formula	case	functional	remark	out-of-plane displacement of the mobile cation from the layer midplane, positive upward, at s = 0.27 Å [angstrom]	out-of-plane displacement of the mobile cation from the layer midplane, positive upward, at s = 0.54 Å [angstrom]	out-of-plane displacement of the mobile cation from the layer midplane, positive upward, at s = 0.81 Å [angstrom]	out-of-plane displacement of the mobile cation from the layer midplane, positive upward, at s = 1.05 Å [angstrom]	out-of-plane displacement of the mobile cation from the layer midplane, positive upward, at s = 1.35 Å [angstrom]
a CuInP2S6-type monolayer of CuGaP2S6	uniform polarization reversal at fixed lattice, starting with the dipole pointing up, s is the path length over all atoms	r²SCAN+rVV10	not checked against measurements	1.06	0.80	0.53	0.30	0.00